Calculations on an orthorhombic CoNiGeSi(110) slab (Pmm2, no. 25) (slab thickness = 4.4 Å) with r2SCAN yield a mean NN distance of 2.300 Å, a slab thickness between the outermost nuclei of 2.362 Å and a minimum nearest-neighbour distance of 2.220 Å.
Calculations on rhombohedral MoSi4C5 (R3m, no. 160) with PBEsol yield a unit-cell parameter a of 3.087 Å and a lattice parameter c of 39.27 Å.
With PBE0@PBE, we obtain for a sheet of Mg2Sb2Se3S3 (remark: doubtful) an IP of 6.8 eV.
With PBE, we obtain for a 2D slab of ordered W0.5Mo0.5Se1.5Te0.25S0.25 (remark: doubtful) a conduction band minimum below the vacuum level of 3.7 eV.
Calculations on a trigonal Sc2CSe(11-20) slab (P3m1, no. 156) (slab thickness = 7.6 Å) with PBE yield a mean NN distance of 2.196 Å, a slab thickness between the outermost nuclei of 6.840 Å and a minimum nearest-neighbour distance of 1.974 Å.
Calculations on a neutral Si vacancy in β-MoSi2 (P6222) (27-atom cell) with PBE yield a calculated HOMO-LUMO gap of 0.000 eV.
With PBE+D3(BJ), we obtain for rhombohedral BiSbSTe2 (R3m, no. 160) an incompressibility of 39 GPa.
With LDA, we obtain for the (110) surface of TiNbGe4 (F222) (6.5 Å film) a calculated band gap Eg of 0.0 eV.